First-principles data

NbCu3Se2S2 (space group Cmm2)
functional: r2SCAN
volume: 21.7 A^3/atom

CoFe5Mn (space group Cm), biaxial ε∥ = +1.5%, (100) plane
functional: SevenNet-l3i5 (machine-learned potential)
strain energy: 5.512 meV per atom
mean in-plane normal stress in the tension-positive convention: 5.084 GPa

NiCo3Si8 (space group I4/mmm), +1.5% [110] uniaxial strain
functional: PBE
volume: 13.0 A^3/atom

Ba3ICl5, nanosheet
functional: PBEsol
calculated lowest direct band-gap energy E_dir: 5.013 eV

AlKF4 (space group Cmmm)
functional: PBE+D4
remark: doubtful
hole effective mass (harmonic mean over directions): 2.699 m0

Ti4S7Te (space group Pm), +2% biaxial strain in the (001) plane
functional: PBE+D3(BJ)
remark: doubtful
near-Fermi-level density of states (DOS, window half-width ≈ 0.4 eV): 0.484 states/eV per atom

Cu3O2Se (space group P-6m2)
functional: PBE
enthalpy of formation: -0.15 eV atom⁻¹

theta-Al2O3, biaxial ε∥ = +1%, (001) plane
functional: revPBE+D3(BJ)
hole effective mass (harmonic mean over directions): 3.837 m0
strain energy: 2.338 meV per atom
mean in-plane normal stress in the tension-positive convention: 3.992 GPa

CrS2, nanosheet
functional: HSEsol
ionisation energy: 6.36 eV

AlInMgO4 (space group R3m), biaxial ε∥ = +1.6%, (0001) plane
functional: r2SCAN
calculated lowest direct band-gap energy E_dir: 3.388 eV

V2Nb3TaN6 (space group P3m1), biaxial ε∥ = -0.75%, (0001) plane
functional: LDA
near-Fermi-level density of states (DOS, window half-width ≈ 0.4 eV): 0.173 states/eV per atom

Zn2SrSb2 (space group P-3m1), -3% [11-20] uniaxial strain
functional: r2SCAN
⟨ε⊥⟩: 0.717 %

Ruddlesden–Popper Sn2Ba3O7
functional: rigid-ion Morse (force field)
remark: without LO-TO splitting
top zone-centre optical mode: 674 cm^-1

NiTiGe2Si2 (space group C2)
functional: r2SCAN
volume: 14.4 A^3/atom

AgKBrI (space group R3m)
functional: PBE
volume: 33.8 A^3/atom

Cu3Ni3Co2 (space group P4mm), +2% equibiaxial strain in (110), other strain components zero
functional: SevenNet-0 (machine-learned potential)
strain energy: 9.546 meV per atom
mean in-plane normal stress in the tension-positive convention: 6.444 GPa

SnGeO4 (space group Cmmm), biaxial ε∥ = +1%, (001) plane
functional: LDA
lowest zone-center optical phonon frequency (negative if imaginary): 112.6 cm^-1

NiCoSi4 (space group R-3m)
functional: LDA
near-Fermi-level density of states (DOS, window half-width ≈ 0.2 eV): 0.173 states/eV per atom

SnSi3 (space group Fmm2)
functional: LDA
volume: 23.8 A^3/atom

InBNP (space group P3m1)
functional: PBE+D3(BJ)
volume: 16.1 A^3/atom

CuBiSe2 (space group R3m)
functional: rSCAN
near-Fermi-level density of states (DOS, window half-width ≈ 0.2 eV): 0.401 states/eV per atom
Fermi-surface average of vF: 4.155 10⁵ m/s

CoC2N2S2, sheet, +3% uniaxial strain in its plane, at right angles to a shortest lattice vector
functional: PBE
E_vac − EF: 4.94 eV

AlGaP2 (space group R3m)
functional: PET-OMat-S (machine-learned potential)
elastic tensor component C44: 43.38 GPa
ν_VRH: 0.242
HV (empirical estimate): 7.360 GPa
vL (polycrystal): 6.741 km/s
speed of sound (shear waves, polycrystal): 3.930 km/s
θD^el: 471.4 K

Pb2FeTaO6 (space group P4/mmm)
functional: PBEsol
remark: not the ground state
enthalpy of formation: -1.78 eV atom⁻¹